We ran AM05 on lead titanium hafnium oxide (Pb2TiHfO6) (P4/mmm, no. 123) and found that its directionally averaged hole effective mass (harmonic mean) is 0.425 m₀.
When α-cobalt metal (P63/mmc, no. 194) (biaxial ε_∥ = +3.6%, (0001) plane) is calculated with DFT (PBEsol) (remark: without LO-TO splitting), the highest optical phonon frequency at Γ is 265 cm-1.
When lanthanum chromium oxide (La2Cr2O7) (Cc, no. 9) is calculated with PBE+U, the largest local magnetic moment (spin contribution) is 2.230 μ_B.
We ran DFT (PBEsol) on β-Ge3N4 (P63/m) (-1.2% biaxial strain in the (0001) plane) and found that its directionally averaged hole effective mass (harmonic mean) is 1.758 m₀ and its average in-plane stress (σ_xx + σ_yy)/2 (tensile > 0) is -4.988 GPa.
When Ag3BrCl5Li3 (P3m1, no. 156) is calculated with DFT-LDA, the CBM effective mass is 0.34 m₀.
When GeO4Sn (Cmmm, no. 65) (-3% axial strain in the [001] direction) is calculated with DFT (PBE) (remark: without LO-TO splitting), the highest optical phonon frequency at Γ is 742 cm-1.
We ran SCAN on CaCO3 (calcium carbonate) (Pnma, no. 62) and found that its CBM effective mass is 1.30 m₀.
When zinc cadmium gallium oxide (ZnCdGa4O8) (F-43m, no. 216) is calculated with DFT (PBEsol), the formation enthalpy is -1.80 eV/atom.
When the Tb-Cr-Fe-Rh compound Tb2Cr2Fe9Rh6 (R-3m, no. 166) is calculated with DFT (PBE), the mean atomic volume is 14.5 Å³ per atom.
We ran PW91 on the Sc-Ag-Mg compound ScAg2Mg (Fm-3m, no. 225) and found that its near-Fermi-level density of states (DOS, window half-width ≈ 0.2 eV) is 0.674 states/eV per atom and its ⟨v_F⟩ is 5.209 10⁵ m/s.
When HfSSe (P3m1, no. 156) is calculated with optB88-vdW, the G_Hill is 25.45 GPa, the Hill Young's modulus E_H is 62.65 GPa, the C11 is 133.9 GPa, the C12 is 27.28 GPa and the C13 is 11.30 GPa.
We ran DFT (PBE) on a 2D sheet of Al5Ga3Se4Te4 (biaxial strain ε_∥ = +1.6%) (remark: doubtful) and found that its electron affinity χ is 3.84 eV.
We ran HSE06 hybrid DFT on Ge3HfO8 (P2/m, no. 10) and found that its theoretical E_g^dir is 3.402 eV.
When H2TeO4 (metatelluric acid) (P212121, no. 19) (in the unit cell of H2SeO4) is calculated with rev-vdW-DF2 (remark: doubtful), the directionally averaged hole effective mass (harmonic mean) is 5.721 m₀.
We ran MACE-MPA-0 (machine-learned potential) on zirconium vanadium nitride (Zr2V3N5) (R-3m, no. 166) and found that its mean atomic volume is 10.1 Å³ per atom.
When cadmium manganese telluride (CdMnTe2) (P4/mmm, no. 123) is calculated with DFT-LDA (remark: not the ground state), the near-Fermi-level density of states (DOS, window half-width ≈ 0.2 eV) is 0.313 states/eV per atom, the ⟨v_F⟩ is 6.068 10⁵ m/s, the degree of spin polarisation around E_F is 36.83 %, the largest local magnetic moment (spin contribution) is 4.642 μ_B and the ΔE (vs. Pmn21 phase) is 58.43 meV atom⁻¹.
We ran DFT (PBEsol) on magnesium zinc oxide (MgZnO2) (P4/mmm, no. 123) (+3% (001) biaxial strain, out-of-plane dimension fixed) and found that its static dielectric constant κ is 24.6.
We ran PBE+U on manganese thallium oxide (Mn8TlO13) (R-3, no. 148) and found that its largest local magnetic moment (spin contribution) is 4.040 μ_B.
When MoS2Se2V (P-6m2, no. 187) (at a pressure of 3 GPa) is calculated with PBE+D3(BJ), the change in cell volume is -5.058 %.
We ran RPBE on a 2D sheet of AsGaSe2Te (remark: doubtful) and found that its ionisation energy is 5.05 eV.
When RuAl (ruthenium monoaluminide) (P213, no. 198) (in the unit cell of RuSi) is calculated with DFT-LDA, the bulk modulus is 273 GPa. Experimentally, unstrained RuAl (Pm-3m) has a bulk modulus of 208 GPa.
When the Au-Ni-In compound AuNi4In3 (P-6m2, no. 187) is calculated with r2SCAN meta-GGA, the total magnetic moment per atom is 0.30 μ_B/atom.
We ran LDA (VWN) on RhRu2Ni (P3m1) and found that its theoretical bandgap is 0.00 eV.
We ran DFT (PBEsol) on gallium scandium oxide (GaScO3) (R-3, no. 148) (in the unit cell of GaAlO3) (remark: without LO-TO splitting) and found that its highest optical phonon frequency at Γ is 810 cm-1.
When the Co-Fe compound CoFe (C2/c, no. 15) is calculated with DFT (PBE), the near-Fermi-level density of states (DOS, window half-width ≈ 0.4 eV) is 0.744 states/eV per atom, the degree of spin polarisation around E_F is -55.43 %, the largest local magnetic moment (spin contribution) is 2.656 μ_B and the energy relative to the P21/m ordering is -25.86 meV atom⁻¹. In the lab, CoFe (ordered CsCl type, Pm-3m) shows an ordered moment of 3.05 μB (for Fe, approximate).
We ran Tersoff (force field) on zinc-blende SiGe (F-43m) (+1.5% biaxial strain in the (001) plane) and found that its strain energy is 4.460 meV atom⁻¹ and its average in-plane stress (σ_xx + σ_yy)/2 (tensile > 0) is 2.203 GPa.
We ran DFT-LDA on Pb4SSe3 (Pmm2, no. 25) (remark: doubtful) and found that its G_Hill is 33.16 GPa, its Hill Young's modulus E_H is 84.25 GPa and its VRH Poisson's ratio is 0.270.
We ran r2SCAN meta-GGA on a sheet of BiSbSe3 and found that its theoretical E_g^dir is 1.131 eV.
We ran DFT (PBEsol) on barium zirconium titanium oxide (Ba2ZrTiO6) (Pmm2, no. 25) (biaxial ε_∥ = -2.25%, (001) plane) (remark: doubtful: it includes the strain energy of another functional's geometry) and found that its strain energy is 2.160 meV atom⁻¹.
We ran MACE-MPA-0 (machine-learned potential) on In2ClI (P4/mmm) and found that its formation enthalpy is -0.72 eV/atom.
We ran MACE-MPA-0 (machine-learned potential) on indium gallium aluminum oxide (In2GaAlO6) (P-6m2, no. 187) (biaxial ε_∥ = +1.2%, (0001) plane) and found that its mean atomic volume is 11.8 Å³ per atom.
When GeN8Si4Zr (Pm, no. 6) (biaxial ε_∥ = -2.4%, (001) plane) is calculated with GFN1-xTB (tight binding), the mean atomic volume is 11.6 Å³ per atom.